DFT (r2SCAN) gives Mn7AuN2 (space group P4/mmm, No. 123) a V/N of 12.8 A^3/atom.